Relaxed structures from a DFT study of Sc on Hf's site in free-standing monolayer 1T-HfS2

They can include metastable forms and reference structures, such as a clean host or a free molecule. Learned potentials proposed many of the starting structures, and made any amorphous part.

A slab (Hf35S72Sc, net moment 1 μB), relaxed in rev-vdW-DF2:
108
Lattice="21.7761 0 0 -10.888 18.8586 0 0 0 19" pbc="T T F"
S 5.453 1.046 8.047
S 9.076 1.044 8.049
S 12.7 1.044 8.049
S 16.323 1.046 8.048
S 1.843 1.065 8.049
S 19.933 1.064 8.049
S 3.632 4.199 8.048
S 7.261 4.192 8.041
S 10.888 4.19 8.04
S 14.515 4.192 8.041
S 18.144 4.199 8.048
S 5.442 7.338 8.049
S 9.072 7.334 8.04
S 12.704 7.334 8.04
S 16.334 7.338 8.049
S 7.254 10.476 8.049
S 10.888 10.474 8.04
S 14.522 10.476 8.048
S 9.067 13.614 8.047
S 12.709 13.614 8.047
S 10.888 16.73 8.049
S -7.248 16.757 8.05
S 0 4.203 8.051
S -1.811 7.338 8.058
S 1.811 7.338 8.058
S -3.625 10.479 8.056
S 0 10.478 8.063
S 3.625 10.479 8.056
S -5.438 13.621 8.057
S -1.813 13.619 8.062
S 1.813 13.619 8.062
S 5.438 13.621 8.057
S -3.627 16.758 8.057
S 0 16.759 8.056
S 3.627 16.758 8.057
S 7.248 16.757 8.051
Sc 0 0 9.502
Hf 3.591 0 9.5
Hf 7.242 0 9.5
Hf 10.888 0 9.5
Hf 14.534 0 9.5
Hf 18.185 0 9.501
Hf -1.796 3.11 9.501
Hf 1.795 3.11 9.501
Hf 5.433 3.137 9.485
Hf 9.069 3.14 9.489
Hf 12.706 3.14 9.489
Hf 16.342 3.137 9.485
Hf -3.621 6.272 9.501
Hf 0 6.274 9.516
Hf 3.621 6.271 9.501
Hf 7.254 6.285 9.489
Hf 10.888 6.286 9.487
Hf 14.522 6.285 9.489
Hf -5.444 9.429 9.5
Hf -1.816 9.424 9.511
Hf 1.816 9.424 9.511
Hf 5.444 9.429 9.5
Hf 9.072 9.434 9.489
Hf 12.704 9.435 9.489
Hf -7.267 12.587 9.499
Hf -3.634 12.574 9.511
Hf 0 12.572 9.513
Hf 3.634 12.574 9.511
Hf 7.267 12.587 9.5
Hf 10.888 12.585 9.484
Hf -9.093 15.749 9.5
Hf -5.454 15.722 9.515
Hf -1.818 15.719 9.511
Hf 1.818 15.719 9.511
Hf 5.455 15.722 9.516
Hf 9.092 15.749 9.5
S 7.261 2.1 10.943
S 10.888 2.1 10.943
S 14.515 2.1 10.943
S 5.45 5.238 10.943
S 9.075 5.239 10.937
S 12.701 5.239 10.937
S 16.326 5.238 10.943
S 7.263 8.379 10.943
S 10.888 8.38 10.937
S 14.513 8.38 10.943
S 9.077 11.52 10.943
S 12.7 11.52 10.942
S 10.888 14.656 10.949
S 0 2.129 10.953
S 3.64 2.101 10.95
S 18.136 2.102 10.95
S -1.821 5.245 10.953
S 1.821 5.245 10.953
S -3.634 8.382 10.952
S 0 8.385 10.96
S 3.633 8.382 10.951
S -5.446 11.521 10.951
S -1.815 11.524 10.959
S 1.815 11.524 10.959
S 5.446 11.521 10.951
S -7.256 14.659 10.952
S -3.627 14.666 10.959
S 0 14.669 10.959
S 3.627 14.666 10.959
S 7.256 14.659 10.952
S -9.044 17.794 10.952
S -5.435 17.813 10.952
S -1.812 17.814 10.951
S 1.812 17.814 10.951
S 5.435 17.813 10.953
S 9.044 17.794 10.952

A slab (Hf63S128Sc, net moment 1 μB), relaxed in r2SCAN+rVV10:
192
Lattice="29.0665 0 0 -14.5333 25.1724 0 0 0 19" pbc="T T F"
S 7.269 4.197 8.048
S 10.901 4.192 8.04
S 14.533 4.19 8.036
S 18.166 4.192 8.04
S 21.797 4.197 8.048
S 9.081 7.344 8.04
S 12.715 7.341 8.029
S 16.351 7.341 8.029
S 19.986 7.344 8.04
S 10.896 10.491 8.037
S 14.533 10.49 8.029
S 18.171 10.491 8.036
S 12.713 13.636 8.04
S 16.353 13.636 8.04
S 14.533 16.779 8.047
S 5.461 1.047 8.06
S 9.089 1.043 8.057
S 12.718 1.041 8.055
S 16.348 1.041 8.056
S 19.978 1.043 8.058
S 23.605 1.047 8.06
S 1.85 1.068 8.059
S 27.216 1.069 8.059
S 0 4.209 8.061
S 3.637 4.206 8.06
S 25.43 4.206 8.06
S 5.448 7.35 8.058
S 23.619 7.35 8.057
S -1.813 7.351 8.071
S 1.813 7.351 8.071
S -3.628 10.496 8.074
S 0 10.496 8.083
S 3.628 10.496 8.075
S 7.261 10.494 8.056
S 21.806 10.494 8.055
S -5.443 13.639 8.076
S -1.814 13.64 8.091
S 1.814 13.64 8.091
S 5.443 13.639 8.076
S 9.075 13.637 8.055
S 19.991 13.637 8.055
S -7.258 16.782 8.075
S -3.628 16.782 8.091
S 0 16.782 8.098
S 3.628 16.782 8.092
S 7.258 16.782 8.075
S 10.892 16.78 8.057
S 18.175 16.78 8.057
S -9.074 19.926 8.071
S -5.444 19.925 8.084
S -1.814 19.923 8.091
S 1.814 19.923 8.091
S 5.444 19.924 8.084
S 9.074 19.926 8.072
S 12.709 19.919 8.06
S 16.357 19.919 8.06
S 14.533 23.036 8.059
S -10.888 23.068 8.061
S -7.261 23.067 8.071
S -3.63 23.067 8.075
S 0 23.066 8.076
S 3.63 23.067 8.074
S 7.261 23.067 8.071
S 10.888 23.068 8.061
Sc 0 0 9.501
Hf 3.595 0 9.5
Hf 7.25 0 9.5
Hf 10.894 0 9.5
Hf 14.533 0 9.5
Hf 18.172 0 9.5
Hf 21.816 0 9.5
Hf 25.471 0 9.5
Hf -1.798 3.114 9.5
Hf 1.797 3.114 9.5
Hf 5.438 3.14 9.485
Hf 9.077 3.143 9.483
Hf 12.715 3.145 9.479
Hf 16.352 3.145 9.479
Hf 19.989 3.143 9.484
Hf 23.628 3.14 9.485
Hf -3.625 6.279 9.5
Hf 0 6.279 9.516
Hf 3.625 6.279 9.5
Hf 7.261 6.29 9.484
Hf 10.897 6.292 9.471
Hf 14.533 6.292 9.465
Hf 18.169 6.292 9.471
Hf 21.806 6.29 9.484
Hf -5.447 9.435 9.5
Hf -1.816 9.433 9.516
Hf 1.817 9.433 9.517
Hf 5.447 9.435 9.5
Hf 9.081 9.439 9.48
Hf 12.716 9.44 9.466
Hf 16.351 9.44 9.465
Hf 19.985 9.439 9.479
Hf -7.267 12.586 9.5
Hf -3.634 12.584 9.52
Hf 0 12.583 9.529
Hf 3.633 12.584 9.521
Hf 7.267 12.586 9.5
Hf 10.9 12.588 9.479
Hf 14.533 12.589 9.471
Hf 18.167 12.588 9.479
Hf -9.086 15.738 9.5
Hf -5.452 15.734 9.521
Hf -1.817 15.732 9.534
Hf 1.817 15.732 9.535
Hf 5.452 15.734 9.521
Hf 9.086 15.738 9.5
Hf 12.717 15.739 9.483
Hf 16.35 15.74 9.483
Hf -10.908 18.894 9.5
Hf -7.273 18.883 9.517
Hf -3.636 18.881 9.529
Hf 0 18.88 9.535
Hf 3.636 18.881 9.529
Hf 7.273 18.883 9.517
Hf 10.908 18.894 9.5
Hf 14.533 18.893 9.485
Hf -9.095 22.033 9.516
Hf -5.456 22.029 9.517
Hf -1.818 22.027 9.521
Hf 1.818 22.027 9.52
Hf 5.456 22.029 9.516
Hf 9.095 22.033 9.516
Hf -12.736 22.059 9.5
Hf 12.736 22.059 9.501
S 0 2.137 10.942
S 3.645 2.105 10.94
S 7.273 2.105 10.929
S 10.904 2.106 10.925
S 14.533 2.106 10.924
S 18.163 2.106 10.926
S 21.794 2.105 10.929
S 25.421 2.105 10.939
S 5.459 5.246 10.929
S 9.09 5.248 10.917
S 12.719 5.249 10.909
S 16.347 5.249 10.909
S 19.977 5.248 10.917
S 23.607 5.246 10.929
S -1.824 5.253 10.941
S 1.824 5.253 10.941
S -3.641 8.393 10.942
S 3.641 8.393 10.943
S 7.275 8.39 10.926
S 10.905 8.391 10.909
S 14.533 8.391 10.902
S 18.161 8.391 10.909
S 21.791 8.39 10.925
S -5.457 11.535 10.944
S 5.457 11.535 10.945
S 9.091 11.533 10.924
S 12.72 11.533 10.909
S 16.347 11.533 10.908
S 19.976 11.533 10.924
S -7.273 14.678 10.945
S 7.273 14.678 10.945
S 10.905 14.677 10.926
S 14.533 14.677 10.916
S 18.162 14.677 10.925
S -9.086 17.823 10.943
S 9.086 17.823 10.943
S 12.72 17.821 10.929
S 16.347 17.821 10.929
S -10.896 20.966 10.941
S 10.896 20.966 10.941
S 14.533 20.963 10.94
S -12.682 24.104 10.942
S -9.072 24.126 10.941
S -5.444 24.129 10.943
S -1.815 24.131 10.945
S 1.815 24.131 10.944
S 5.444 24.129 10.943
S 9.072 24.126 10.941
S 12.682 24.104 10.942
S 0 8.394 10.953
S -1.82 11.536 10.96
S 1.82 11.536 10.96
S -3.638 14.681 10.964
S 0 14.682 10.971
S 3.638 14.681 10.964
S -5.452 17.828 10.96
S -1.818 17.831 10.971
S 1.818 17.831 10.971
S 5.452 17.828 10.96
S -7.264 20.975 10.953
S -3.633 20.98 10.96
S 0 20.982 10.964
S 3.632 20.98 10.96
S 7.264 20.975 10.953

A slab (Hf35S72Sc, charge -1), relaxed in rev-vdW-DF2:
108
Lattice="21.7761 0 0 -10.888 18.8586 0 0 0 19" pbc="T T F"
S 5.452 1.045 8.048
S 9.076 1.042 8.046
S 12.701 1.042 8.047
S 16.323 1.044 8.049
S 1.846 1.066 8.049
S 19.931 1.066 8.049
S 3.631 4.2 8.049
S 7.26 4.191 8.037
S 10.889 4.188 8.035
S 14.517 4.191 8.037
S 18.145 4.202 8.05
S 5.44 7.339 8.046
S 9.072 7.334 8.033
S 12.705 7.334 8.034
S 16.337 7.339 8.049
S 7.252 10.477 8.045
S 10.889 10.476 8.035
S 14.525 10.477 8.047
S 9.066 13.613 8.046
S 12.71 13.615 8.047
S 10.888 16.727 8.048
S 0.001 4.205 8.053
S -1.809 7.339 8.064
S 1.808 7.339 8.062
S -3.623 10.479 8.06
S 0 10.479 8.068
S 3.623 10.48 8.059
S -5.436 13.621 8.059
S -1.812 13.619 8.066
S 1.812 13.619 8.066
S 5.436 13.622 8.059
S -7.248 16.757 8.051
S -3.627 16.756 8.059
S 0 16.757 8.059
S 3.627 16.757 8.059
S 7.247 16.757 8.05
Hf 3.589 0 9.502
Hf 7.244 0 9.5
Hf 10.888 0 9.5
Hf 14.533 0 9.501
Hf 18.186 0.002 9.502
Hf -1.795 3.108 9.502
Hf 1.792 3.108 9.502
Hf 5.431 3.135 9.484
Hf 9.069 3.14 9.484
Hf 12.705 3.14 9.486
Hf 16.342 3.138 9.484
Hf -3.621 6.272 9.503
Hf 0 6.272 9.525
Hf 3.622 6.272 9.501
Hf 7.253 6.284 9.483
Hf 10.888 6.286 9.479
Hf 14.522 6.286 9.485
Hf -5.444 9.429 9.501
Hf -1.816 9.424 9.518
Hf 1.816 9.424 9.516
Hf 5.444 9.429 9.5
Hf 9.072 9.434 9.482
Hf 12.704 9.435 9.483
Hf -7.266 12.586 9.5
Hf -3.634 12.574 9.515
Hf 0 12.572 9.519
Hf 3.634 12.574 9.514
Hf 7.267 12.586 9.498
Hf 10.887 12.586 9.482
Hf -9.094 15.748 9.501
Hf -5.455 15.723 9.518
Hf -1.818 15.719 9.514
Hf 1.818 15.719 9.514
Hf 5.455 15.723 9.518
Hf 9.091 15.751 9.501
Sc -10.888 18.857 9.501
S 7.263 2.102 10.941
S 10.888 2.102 10.94
S 14.514 2.103 10.942
S 5.453 5.239 10.941
S 9.076 5.24 10.932
S 12.7 5.24 10.932
S 16.323 5.237 10.943
S 7.265 8.378 10.939
S 10.888 8.379 10.931
S 14.511 8.378 10.941
S 9.078 11.518 10.939
S 12.698 11.518 10.94
S 0 2.131 10.954
S 3.64 2.101 10.952
S 18.136 2.101 10.952
S -1.823 5.243 10.957
S 1.824 5.244 10.956
S -3.636 8.382 10.956
S 0 8.385 10.967
S 3.636 8.381 10.953
S -5.448 11.521 10.953
S -1.816 11.525 10.965
S 1.816 11.525 10.965
S 5.448 11.52 10.952
S -7.258 14.658 10.953
S -3.627 14.667 10.963
S 0 14.67 10.964
S 3.627 14.667 10.963
S 7.258 14.658 10.952
S 10.888 14.655 10.95
S -9.043 17.793 10.954
S -5.435 17.815 10.953
S -1.812 17.817 10.952
S 1.811 17.816 10.953
S 5.435 17.814 10.954
S 9.042 17.792 10.954

A slab (Hf63S128Sc, charge -1), relaxed in r2SCAN+rVV10:
192
Lattice="29.0665 0 0 -14.5333 25.1724 0 0 0 19" pbc="T T F"
S 10.898 4.191 8.038
S 14.532 4.189 8.03
S 18.167 4.191 8.033
S 21.799 4.196 8.044
S 9.078 7.344 8.04
S 12.713 7.341 8.023
S 16.351 7.341 8.02
S 19.988 7.344 8.034
S 10.893 10.492 8.033
S 14.533 10.491 8.022
S 18.172 10.492 8.03
S 12.712 13.638 8.037
S 16.353 13.638 8.037
S 14.533 16.78 8.048
S 5.46 1.047 8.066
S 9.087 1.042 8.06
S 12.717 1.039 8.055
S 16.348 1.039 8.052
S 19.978 1.042 8.054
S 23.607 1.046 8.06
S 1.85 1.068 8.066
S 27.218 1.068 8.063
S 0.001 4.208 8.067
S 3.636 4.206 8.066
S 7.267 4.196 8.052
S 25.432 4.206 8.061
S 5.446 7.349 8.063
S 23.621 7.35 8.057
S -1.812 7.351 8.076
S 1.813 7.351 8.078
S -3.626 10.496 8.078
S 0.001 10.496 8.091
S 3.627 10.496 8.082
S 7.258 10.494 8.058
S 21.808 10.495 8.054
S -5.44 13.64 8.08
S -1.812 13.64 8.099
S 1.813 13.64 8.1
S 5.441 13.64 8.082
S 9.073 13.638 8.056
S 19.993 13.639 8.054
S -7.257 16.783 8.078
S -3.627 16.782 8.098
S 0 16.781 8.106
S 3.627 16.781 8.098
S 7.256 16.782 8.078
S 10.892 16.781 8.058
S 18.175 16.781 8.058
S -9.074 19.928 8.075
S -5.443 19.924 8.088
S -1.814 19.922 8.097
S 1.813 19.922 8.096
S 5.443 19.923 8.086
S 9.074 19.927 8.073
S 12.709 19.921 8.062
S 16.358 19.921 8.063
S 14.534 23.037 8.064
S -10.889 23.069 8.067
S -7.262 23.067 8.076
S -3.63 23.066 8.078
S -0.001 23.064 8.078
S 3.629 23.065 8.075
S 7.261 23.067 8.071
S 10.889 23.068 8.064
Sc 0 0 9.507
Hf 3.593 0 9.507
Hf 7.248 0 9.505
Hf 10.893 0 9.502
Hf 14.533 0 9.499
Hf 18.174 0 9.498
Hf 21.818 0 9.499
Hf 25.473 0.001 9.503
Hf -1.797 3.112 9.505
Hf 1.797 3.112 9.507
Hf 5.436 3.139 9.491
Hf 9.076 3.143 9.485
Hf 12.714 3.145 9.475
Hf 16.352 3.145 9.472
Hf 19.99 3.142 9.479
Hf 23.629 3.139 9.484
Hf -3.624 6.277 9.502
Hf 0 6.278 9.522
Hf 3.624 6.277 9.507
Hf 7.259 6.289 9.487
Hf 10.896 6.291 9.468
Hf 14.533 6.292 9.457
Hf 18.17 6.291 9.463
Hf 21.807 6.289 9.48
Hf -5.446 9.433 9.5
Hf -1.816 9.431 9.522
Hf 1.817 9.431 9.524
Hf 5.446 9.433 9.505
Hf 9.081 9.438 9.478
Hf 12.716 9.44 9.458
Hf 16.351 9.44 9.457
Hf 19.986 9.439 9.473
Hf -7.267 12.586 9.5
Hf -3.634 12.583 9.526
Hf 0 12.582 9.538
Hf 3.633 12.583 9.528
Hf 7.267 12.586 9.503
Hf 10.9 12.589 9.476
Hf 14.533 12.59 9.466
Hf 18.167 12.589 9.474
Hf -9.087 15.739 9.501
Hf -5.453 15.734 9.526
Hf -1.817 15.732 9.543
Hf 1.817 15.732 9.543
Hf 5.452 15.734 9.527
Hf 9.087 15.739 9.501
Hf 12.717 15.741 9.483
Hf 16.35 15.741 9.483
Hf -10.909 18.895 9.503
Hf -7.274 18.884 9.521
Hf -3.637 18.881 9.535
Hf 0 18.88 9.542
Hf 3.637 18.881 9.534
Hf 7.274 18.884 9.519
Hf 10.909 18.895 9.502
Hf 14.533 18.895 9.486
Hf -9.097 22.034 9.522
Hf -5.457 22.03 9.521
Hf -1.819 22.027 9.525
Hf 1.819 22.027 9.523
Hf 5.457 22.03 9.517
Hf 9.097 22.034 9.518
Hf -12.737 22.06 9.505
Hf 12.736 22.061 9.504
S -0.001 2.137 10.949
S 3.645 2.104 10.947
S 7.274 2.105 10.934
S 10.906 2.107 10.925
S 14.534 2.108 10.919
S 18.163 2.107 10.921
S 21.793 2.106 10.927
S 25.42 2.105 10.942
S 5.46 5.246 10.935
S 9.092 5.248 10.917
S 12.721 5.25 10.903
S 16.347 5.25 10.9
S 19.976 5.248 10.911
S 23.605 5.245 10.928
S -1.826 5.253 10.945
S 1.824 5.253 10.948
S -3.643 8.392 10.945
S 3.642 8.393 10.949
S 7.278 8.39 10.928
S 10.908 8.391 10.905
S 14.534 8.39 10.894
S 18.16 8.39 10.901
S 21.789 8.389 10.922
S -5.46 11.534 10.946
S 5.46 11.535 10.949
S 9.093 11.533 10.923
S 12.721 11.532 10.903
S 16.347 11.531 10.902
S 19.974 11.532 10.92
S -7.274 14.677 10.946
S 7.275 14.678 10.947
S 10.906 14.676 10.925
S 14.533 14.675 10.914
S 18.161 14.675 10.924
S -9.086 17.822 10.945
S 9.086 17.822 10.944
S 12.72 17.821 10.93
S 16.346 17.821 10.93
S -10.897 20.965 10.946
S 10.896 20.966 10.943
S 14.533 20.963 10.943
S -12.683 24.103 10.949
S -9.072 24.126 10.947
S -5.444 24.13 10.947
S -1.814 24.133 10.946
S 1.816 24.133 10.944
S 5.444 24.13 10.942
S 9.071 24.126 10.942
S 12.681 24.104 10.947
S -0.001 8.393 10.959
S -1.821 11.535 10.966
S 1.82 11.536 10.968
S -3.639 14.681 10.97
S 0 14.682 10.98
S 3.639 14.681 10.971
S -5.454 17.828 10.965
S -1.818 17.832 10.978
S 1.819 17.832 10.978
S 5.454 17.829 10.964
S -7.264 20.975 10.957
S -3.633 20.981 10.965
S 0.001 20.984 10.968
S 3.633 20.982 10.963
S 7.264 20.976 10.954
